Relaxed structures from a DFT study of these cases:
- the C-O pair (interstitial C and interstitial O) in RuAl (Pm-3m); CsCl type structure, 108-site supercell
- interstitial C in RuAl (Pm-3m); CsCl type structure, 108-site supercell
- interstitial O in RuAl (Pm-3m); CsCl type structure, 108-site supercell

They can include metastable forms, forms that only their symmetry keeps from distorting, and reference structures, such as a clean host or a free molecule. Many lattices were held, and may come from another functional. Learned potentials proposed many of the starting structures, and made any amorphous part.

A supercell with interstitial C and interstitial O (54 Al, 1 C, 1 O and 54 Ru atoms), relaxed in r2SCAN:
110
Lattice="8.9484 0 8.9484 0 8.9484 8.9484 -8.9484 0 8.9484" pbc="T T T"
Al -1.165 1.455 4.474
Al 1.522 1.48 4.474
Ru -5.917 0 5.918
Ru 2.989 -0.001 5.971
Ru 0.013 2.996 5.99
Ru 2.982 2.966 5.979
Al -4.506 1.517 7.482
Al -1.462 1.478 7.463
Al 1.492 1.467 7.462
Al 4.481 1.488 7.473
Al -1.43 4.518 7.493
Al 1.475 4.462 7.484
Ru -2.99 0.006 8.91
Ru -2.976 2.988 8.903
Ru 2.967 2.981 8.939
Ru 0.003 5.989 8.944
Ru 5.958 0.006 8.987
Ru 0.001 2.967 8.951
Ru 5.972 2.988 8.993
Al -7.457 1.467 10.435
Al -4.467 1.488 10.424
Al -1.498 1.474 10.432
Al 1.481 1.489 10.431
Al 4.443 1.517 10.415
Al 7.486 1.478 10.434
Al -4.465 4.453 10.42
Al -1.479 4.455 10.409
Al 1.459 4.503 10.403
Al 4.419 4.523 10.397
Al -1.491 7.436 10.417
Al 1.5 7.471 10.42
Ru 5.982 3.137 11.841
Ru -5.96 -0.001 11.926
Ru 0.028 0.004 11.938
Ru -5.967 2.966 11.917
Ru -2.972 2.971 11.91
Ru -0.009 2.984 11.923
Ru 2.922 3.051 11.87
Ru -2.945 5.911 11.89
Ru 0.005 5.958 11.919
Ru 2.956 5.998 11.916
Ru 5.969 5.95 11.938
Ru -0.011 8.908 11.904
Ru 3.031 0 11.979
Ru -3.042 8.861 11.97
Al -4.464 1.492 13.423
Al -1.495 1.484 13.423
Al 1.462 1.531 13.423
Al 4.256 1.887 13.423
O 6.065 1.854 13.423
Al -4.467 4.391 13.423
Al -7.464 4.456 13.423
Al -1.485 4.457 13.423
Al 1.469 4.495 13.423
Al 7.552 4.53 13.423
Al 4.385 4.577 13.423
Al -4.484 6.998 13.423
Al -1.459 7.399 13.423
Al 1.485 7.465 13.423
Al 4.471 7.461 13.423
C -4.496 8.906 13.423
Ru 0.028 0.004 14.908
Ru -2.972 2.971 14.935
Ru -0.009 2.984 14.923
Ru -8.934 5.987 14.923
Ru 0.005 5.958 14.926
Ru 2.956 5.998 14.93
Ru 5.969 5.95 14.907
Ru -3.042 8.861 14.875
Ru -0.011 8.908 14.941
Ru 5.965 8.943 14.917
Ru 2.922 3.051 14.975
Ru 5.982 3.137 15.004
Ru -6.005 5.905 14.954
Ru -2.945 5.911 14.955
Al -1.498 1.474 16.413
Al 1.481 1.489 16.414
Al -4.465 4.453 16.425
Al -1.479 4.455 16.436
Al 1.459 4.503 16.442
Al 4.419 4.523 16.449
Al -4.473 7.412 16.417
Al -1.491 7.436 16.428
Al -7.458 7.466 16.405
Al 1.5 7.471 16.426
Al 4.485 7.465 16.413
Al 7.446 7.476 16.401
Ru 0.001 2.967 17.895
Ru 2.967 2.981 17.906
Ru -5.975 5.978 17.885
Ru -2.979 5.968 17.905
Ru 0.003 5.989 17.901
Ru 2.974 5.978 17.909
Ru 5.969 5.968 17.888
Ru -5.96 8.946 17.867
Ru 0 8.945 17.906
Ru 2.988 8.946 17.926
Al -1.43 4.518 19.352
Al 1.475 4.462 19.361
Al 4.475 7.412 19.376
Al -4.464 7.465 19.381
Al -1.502 7.476 19.393
Al 1.491 7.466 19.389
Ru 2.943 5.905 20.84
Ru 0.013 2.996 20.855
Ru 0.015 5.987 20.871
Ru -2.983 8.943 20.877
Al 1.491 7.426 22.371
Al -1.483 7.467 22.371
Ru 0 8.945 26.836

A supercell with interstitial C and interstitial O (54 Al, 1 C, 1 O and 54 Ru atoms), relaxed in r2SCAN:
110
Lattice="8.9484 0 8.9484 0 8.9484 8.9484 -8.9484 0 8.9484" pbc="T T T"
Ru -0.044 0 2.979
Ru 0 2.973 2.973
C -4.412 0 4.474
Al -1.48 1.534 4.474
Al 1.479 1.47 4.474
Ru -3.047 0 5.908
Ru -5.87 0 5.964
Ru -0.044 0 5.969
Ru 2.986 0 5.973
Ru -2.942 3.033 6.004
Ru 0 2.973 5.976
Ru 2.977 2.953 5.976
Ru -0.021 5.942 5.991
Al -4.463 1.54 7.474
Al -1.483 1.491 7.469
Al 1.489 1.464 7.466
Al 4.476 1.469 7.466
Al -1.482 4.482 7.487
Al 1.475 4.451 7.479
Ru -5.96 0 8.894
Ru -2.985 0 8.915
Ru -2.98 2.98 8.949
Ru -0.001 2.978 8.944
Ru 2.983 2.986 8.94
Ru 5.968 2.98 8.948
Ru -2.98 5.969 8.948
Ru -0.002 0 8.978
Ru 2.989 0 9.002
Ru 5.963 0 8.982
Ru -5.965 2.986 8.957
Ru -0.001 5.971 8.953
Ru 2.983 5.962 8.957
Al -7.46 1.464 10.431
Al -4.473 1.469 10.431
Al -1.502 1.496 10.426
Al 1.488 1.535 10.419
Al 4.485 1.54 10.423
Al 7.466 1.491 10.428
Al -4.466 4.45 10.42
Al -1.482 4.467 10.41
Al 1.475 4.498 10.418
Al 4.482 4.499 10.42
Al -1.483 7.457 10.428
Al 1.489 7.484 10.431
Ru -5.962 0 11.924
Ru -2.952 0 11.929
Ru -0.017 0 11.904
Ru 3.078 0 11.933
Ru -5.971 2.953 11.921
Ru -2.984 2.974 11.918
Ru -0.021 3.006 11.906
Ru 6.006 3.033 11.892
Ru 2.968 3.054 11.882
Ru -5.98 5.894 11.882
Ru -2.942 5.915 11.892
Ru 0 5.976 11.921
Ru 2.977 5.996 11.921
Ru 5.901 0 11.989
O 1.463 0 13.423
Al -4.466 1.478 13.423
Al -1.506 1.537 13.423
Al 1.484 1.824 13.423
Al 4.476 1.931 13.423
Al -7.469 4.414 13.423
Al -4.473 4.394 13.423
Al -1.483 4.467 13.423
Al 1.48 4.535 13.423
Al 7.465 4.481 13.423
Al 4.475 4.555 13.423
Al -4.473 7.017 13.423
Al -1.48 7.415 13.423
Al 1.479 7.478 13.423
Al 4.482 7.47 13.423
Ru -2.952 0 14.916
Ru -0.017 0 14.942
Ru -2.984 2.974 14.927
Ru -0.021 3.006 14.94
Ru 0 5.976 14.924
Ru 2.977 5.996 14.925
Ru 5.965 5.974 14.927
Ru 2.968 3.054 14.964
Ru -5.98 5.894 14.964
Ru -2.942 5.915 14.953
Al -1.502 1.496 16.419
Al 1.488 1.535 16.426
Al -4.466 4.45 16.425
Al -1.482 4.467 16.435
Al 1.475 4.498 16.427
Al 4.482 4.499 16.425
Al -7.46 7.413 16.426
Al -4.463 7.408 16.422
Al -1.483 7.457 16.417
Al 1.489 7.484 16.414
Al 4.476 7.479 16.414
Al 7.446 7.452 16.419
Ru -0.002 0 17.867
Ru -0.001 2.978 17.901
Ru -2.98 5.969 17.898
Ru -0.001 5.971 17.892
Ru 2.983 5.962 17.888
Al -1.482 4.482 19.358
Al 1.475 4.451 19.367
Al 1.488 7.413 19.368
Al 4.485 7.408 19.372
Al -4.473 7.479 19.38
Al -1.502 7.452 19.374
Ru -0.021 5.942 20.854
Ru -2.984 5.974 20.866
Al 1.484 7.125 22.371
Al -1.506 7.412 22.371

A supercell with interstitial C and interstitial O (54 Al, 1 C, 1 O and 54 Ru atoms), relaxed in r2SCAN:
110
Lattice="8.9484 0 8.9484 0 8.9484 8.9484 -8.9484 0 8.9484" pbc="T T T"
Al -1.469 1.541 4.158
Al 1.499 1.483 4.425
Ru -5.896 -0.001 5.907
Ru 2.954 0.001 5.967
O -1.501 1.489 5.966
Ru 0.027 3.004 5.971
Ru 2.946 2.966 5.974
Ru -0.006 5.941 5.971
Al -4.492 1.527 7.499
Al 1.508 1.474 7.507
Al 4.468 1.482 7.458
Al -1.473 4.503 7.519
Al 1.475 4.463 7.494
Al -1.483 1.496 7.775
Ru 2.978 5.967 8.943
Ru -3 3.001 8.973
Ru 0.022 2.992 8.979
Ru 2.986 2.985 8.954
Ru -0.001 5.986 8.955
Al -7.452 1.469 10.428
Al -4.478 1.481 10.435
Al 1.493 1.491 10.445
Al 4.47 1.525 10.43
Al 7.461 1.494 10.393
Al -4.483 4.466 10.437
Al -1.474 4.459 10.428
Al 1.48 4.509 10.426
Al 4.464 4.502 10.418
Al -1.494 7.455 10.433
Al 1.499 7.467 10.426
Al -1.49 1.471 10.481
Ru -5.967 2.97 11.915
Ru -2.978 2.967 11.935
Ru 0.002 2.987 11.937
Ru 2.935 3.043 11.886
Ru 5.98 3.049 11.873
Ru -2.951 5.91 11.892
Ru 0.004 5.961 11.92
Ru 2.975 5.984 11.926
Ru -0.013 8.927 11.909
Al -4.483 1.488 13.43
Al -1.479 1.482 13.432
Al 1.486 1.531 13.427
Al 4.45 1.926 13.385
Al -4.478 4.398 13.435
Al -7.463 4.465 13.407
Al -1.479 4.462 13.429
Al 1.479 4.494 13.435
Al 7.474 4.505 13.375
Al 4.464 4.557 13.41
Al -4.477 7.019 13.418
Al -1.48 7.402 13.384
Al 1.492 7.457 13.407
Al 4.474 7.461 13.437
Ru -2.979 2.971 14.922
Ru 0.005 2.989 14.92
Ru 5.969 3.077 14.937
Ru 0.004 5.99 14.92
Ru 2.976 5.983 14.922
Ru 5.979 5.958 14.921
Ru -3.07 8.899 14.866
Ru 0.013 8.911 14.912
Ru 5.961 8.946 14.913
Ru 2.964 3.035 14.951
Ru -6.004 5.914 14.951
Ru -2.943 5.931 14.951
Al -1.489 1.471 16.397
Al 1.492 1.494 16.402
Al -4.475 4.455 16.404
Al -1.47 4.46 16.421
Al 1.473 4.496 16.415
Al 4.466 4.499 16.43
Al -7.466 7.449 16.401
Al -4.484 7.409 16.421
Al 1.502 7.465 16.425
Al 4.476 7.468 16.399
Al 7.457 7.475 16.401
Al -1.484 7.434 16.452
Ru -2.982 2.983 17.885
Ru 0.004 2.973 17.885
Ru 2.973 2.985 17.901
Ru -2.983 5.958 17.903
Ru 0.005 5.972 17.903
Ru 2.983 5.97 17.892
Ru 5.965 5.975 17.901
Ru -5.968 8.943 17.864
Ru -3.011 8.925 17.882
Ru 0.02 8.927 17.923
Ru 2.997 8.944 17.937
Ru 5.955 8.947 17.923
Al -1.472 4.496 19.36
Al 1.486 4.47 19.353
Al 1.501 7.447 19.395
Al 4.469 7.417 19.38
Al -4.484 7.455 19.387
Al -1.492 7.473 19.393
Ru 0.029 3.007 20.838
Ru 2.946 5.915 20.846
Ru -2.978 5.99 20.867
Ru 0.002 5.974 20.867
Ru -5.96 8.943 20.871
Ru -2.987 8.946 20.888
Ru 0.037 8.945 20.893
Ru 3.032 8.943 20.938
Ru 5.891 8.94 20.933
Al 1.479 7.416 22.381
Al -1.481 7.464 22.376
C 4.458 8.945 22.369
Ru 0.041 8.943 23.859
Ru 0.001 8.945 26.835

A supercell with interstitial C and interstitial O (54 Al, 1 C, 1 O and 54 Ru atoms), relaxed in r2SCAN:
110
Lattice="8.9484 0 8.9484 0 8.9484 8.9484 -8.9484 0 8.9484" pbc="T T T"
Ru -0.041 0 2.993
Ru 2.988 0 2.988
Ru 0 2.971 2.98
C -4.473 0 4.476
Al -1.482 1.519 4.477
Al 1.481 1.473 4.48
Ru -3.049 0 5.9
Ru -0.037 0 5.989
Ru 2.98 0 5.995
Ru 5.966 0 5.966
Ru -2.944 3.034 6.005
Ru -0.002 2.99 5.961
Ru 2.978 2.971 5.965
Ru -0.005 5.96 5.977
Al 1.485 1.519 7.44
Al -4.471 1.519 7.466
Al -1.496 1.511 7.453
Al 4.486 1.497 7.457
Al -1.481 4.505 7.468
Al 1.473 4.464 7.473
Ru -5.956 0 8.908
Ru -2.96 0 8.912
Ru -0.025 0 8.923
Ru 3.022 0 8.931
Ru 8.942 0 8.942
Ru -5.968 2.971 8.948
Ru -2.987 2.99 8.946
Ru -0.023 3.002 8.925
Ru 2.999 3.005 8.926
Ru -2.971 5.96 8.943
Ru -0.002 5.989 8.946
Ru 5.945 0 8.973
O 1.501 0 10.449
Al -7.458 1.461 10.439
Al -4.469 1.473 10.429
Al -1.508 1.519 10.433
Al 7.454 1.487 10.434
Al 4.497 1.565 10.431
Al 1.479 1.805 10.427
Al -4.472 4.453 10.43
Al -1.476 4.464 10.421
Al 1.474 4.528 10.423
Al 4.476 4.495 10.43
Al -1.495 7.461 10.434
Al 1.491 7.488 10.439
Ru -2.954 0 11.929
Ru -5.972 2.955 11.925
Ru -2.983 2.971 11.926
Ru -0.022 3.005 11.948
Ru 6.008 3.038 11.901
Ru 2.971 3.05 11.919
Ru -5.978 5.898 11.919
Ru -2.94 5.911 11.901
Ru 0 5.977 11.929
Ru 2.977 5.993 11.925
Ru -0.017 0 11.97
Ru 3.07 0 12.018
Ru 5.908 0 11.984
Al -4.475 1.475 13.422
Al -1.492 1.497 13.435
Al 1.482 1.565 13.446
Al 4.488 1.926 13.436
Al -4.466 4.393 13.431
Al -7.467 4.453 13.424
Al -1.489 4.465 13.431
Al 1.481 4.495 13.424
Al 7.459 4.484 13.431
Al 4.483 4.555 13.431
Al -4.461 7.023 13.436
Al -1.482 7.429 13.426
Al 1.481 7.476 13.428
Al 4.474 7.473 13.422
Ru 0.025 0 14.893
Ru 3.035 0 14.856
Ru -2.975 2.963 14.922
Ru -0.005 2.989 14.926
Ru -0.002 5.959 14.91
Ru 2.978 5.978 14.914
Ru 5.974 5.985 14.922
Ru 2.952 3.038 14.957
Ru -5.996 5.911 14.957
Ru -2.944 5.914 14.953
Al -1.491 1.464 16.406
Al 1.486 1.487 16.402
Al -1.481 4.443 16.416
Al -4.466 4.465 16.408
Al 1.473 4.484 16.421
Al 4.483 4.484 16.408
Al -4.471 7.429 16.415
Al -1.496 7.437 16.401
Al 1.485 7.429 16.389
Al -7.463 7.461 16.402
Al 4.486 7.451 16.405
Al 7.457 7.484 16.406
Ru -2.971 2.989 17.892
Ru -0.002 2.96 17.895
Ru -0.023 5.947 17.874
Ru 2.999 5.944 17.875
Ru -5.968 5.977 17.897
Ru -2.987 5.959 17.895
Al 1.474 4.42 19.371
Al -1.476 4.484 19.37
Al 1.479 7.143 19.376
Al -1.508 7.429 19.382
Al 4.497 7.383 19.379
Al -4.469 7.476 19.378
Ru -0.022 5.944 20.896
Ru -2.983 5.978 20.874
Al 1.482 7.383 22.394
Al -1.492 7.451 22.383
